{"formula": "acid dissociation [VCl(H2O)5]²⁺ ⇌ [VCl(OH)(H2O)4]⁺ + H⁺ in water", "xc": "ωB97M-V/C-PCM//B3LYP-D4 with no outer waters and a literature proton hydration energy", "remark": "the same calculation in ωB97M-V/SMD missed its lab check", "pK_a at 25 °C": -9.0}
{"formula": "the aqueous equilibrium [CoF3(H2O)3] ⇌ [CoF3(OH)(H2O)2]⁻ + H⁺", "xc": "r²SCAN-D4/SMD//B3LYP-D4 with 12 explicit outer waters", "remark": "the same calculation in ωB97M-V/SMD missed its lab check; the method's mean absolute error on like measurements is 2.6 log units; a species may have a lower form; a structure keeps a stray imaginary mode", "pK_a at 25 °C": 7.2}
{"formula": "the aqueous equilibrium [Al(HSO4)(H2O)5]²⁺ ⇌ [Al(SO4)(H2O)5]⁺ + H⁺", "case": "ligand, in any protonation state: sulfate", "xc": "ωB97M-V/SMD//B3LYP-D4 with 12 explicit outer waters plus a DLPNO-CCSD(T) correction found without them", "remark": "the same calculation in ωB97M-V/SMD missed its lab check; the method's mean absolute error on like measurements is 1.9 log units; a species often fell apart among outer waters", "pK_a at 25 °C": -2.8}
{"formula": "aqueous equilibrium [Sc(H2O)7]³⁺ ⇌ [Sc(OH)(H2O)5]²⁺ + H2O + H⁺", "xc": "ωB97M-V/SMD//B3LYP-D4 with 12 explicit outer waters plus a DLPNO-CCSD(T) correction found without them", "remark": "the same calculation in ωB97M-V/SMD missed its lab check; the method's mean absolute error on like measurements is 1.9 log units", "pK_a at 25 °C": 2.2}
{"formula": "[CdF2(H2O)4](aq) ⇌ [CdF2(OH)(H2O)]⁻(aq) + 2 H2O + H⁺(aq)", "xc": "DLPNO-CCSD(T)/CBS//B3LYP-D4 plus ωB97M-V/SMD solvation with no outer waters and a literature proton hydration energy", "remark": "the same calculation in ωB97M-V/SMD missed its lab check; the method's mean absolute error on like measurements is 4.4 log units", "pK_a at 25 °C": 10.2}
{"formula": "ionic dissociation of C6H9NO6 in liquid H2O yielding C6H8NO6⁻ + H⁺", "case": "ligand, in any protonation state: nitrilotriacetate", "xc": "ωB97M-V/C-PCM//B3LYP-D4 with no outer waters and a literature proton hydration energy", "remark": "the same calculation in ωB97M-V/SMD missed its lab check", "pK_a at 25 °C": 1.8}
{"formula": "dissociation of [Cu(C2H8N2)(H2O)]⁺ into [Cu(C2H8N2)(OH)] and H⁺ in aqueous solution", "case": "ligand, in any protonation state: ethylenediamine", "xc": "ωB97M-V/SMD//B3LYP-D4 with 12 explicit outer waters plus a DLPNO-CCSD(T) correction found without them", "remark": "the same calculation in ωB97M-V/SMD missed its lab check; the method's mean absolute error on like measurements is 1.9 log units", "pK_a at 25 °C": 7.1}
{"formula": "aqueous equilibrium [Cu(SO4)(H2O)3]⁻ ⇌ [Cu(SO4)(OH)]²⁻ + 2 H2O + H⁺", "case": "ligand, in any protonation state: sulfate", "xc": "r²SCAN-D4/SMD//B3LYP-D4 with no outer waters and a literature proton hydration energy", "remark": "the same calculation in ωB97M-V/SMD missed its lab check; the method's mean absolute error on like measurements is 4.0 log units", "pK_a at 25 °C": 7.7}
{"formula": "acid dissociation [Ir(OH)(H2O)5]²⁺ ⇌ [Ir(OH)2(H2O)4]⁺ + H⁺ in water", "xc": "r²SCAN-D4/SMD//B3LYP-D4 with no outer waters and a literature proton hydration energy", "remark": "the same calculation in ωB97M-V/SMD missed its lab check; the method's mean absolute error on like measurements is 4.0 log units", "pK_a at 25 °C": 1.0}
{"formula": "the aqueous equilibrium [TeOF3(OH)2]⁻ ⇌ [TeO2F3(OH)]²⁻ + H⁺", "xc": "ωB97M-V/SMD//B3LYP-D4 with no outer waters and a literature proton hydration energy", "remark": "this method missed its lab check; the method's mean absolute error on like measurements is 4.1 log units", "pK_a at 25 °C": 8.1, "standard-state reaction Gibbs free energy (25 °C) [kJ/mol]": 46.4}
{"formula": "dissociation of [Ni(OH)(H2O)5]⁺ into [Ni(OH)2(H2O)4] and H⁺ in aqueous solution", "xc": "PBE0-D3(BJ)/SMD//B3LYP-D4 with no outer waters and a literature proton hydration energy", "remark": "the same calculation in ωB97M-V/SMD missed its lab check; the method's mean absolute error on like measurements is 4.1 log units", "pK_a at 25 °C": 15.8}
{"formula": "acid dissociation [WO2(H2PO4)(OH)(H2O)2] ⇌ [WO2(HPO4)(OH)(H2O)2]⁻ + H⁺ in water", "case": "ligand, in any protonation state: phosphate", "xc": "PBE0-D3(BJ)/SMD//B3LYP-D4 with 12 explicit outer waters", "remark": "the same calculation in ωB97M-V/SMD missed its lab check; the method's mean absolute error on like measurements is 2.2 log units", "pK_a at 25 °C": -1.8}